DFT results

compound & symmetry & theory & result \\
\hline
dipotassium tetrathiomolybdate & Pnma & r2SCAN+rVV10 & average second-order on-site IFC of K atoms 25 N/m; average second-order on-site IFC of Mo atoms 517 N/m; average second-order on-site IFC of S atoms 139 N/m \\
Ca1 Cu1 F5 & C2/c & r2SCAN and HSE06 & strongest IR peak position 561 cm-1; intensity of the strongest infrared line 550 km/mol; ΣI_IR 2195 km/mol; highest polar LO phonon frequency 663 cm-1 \\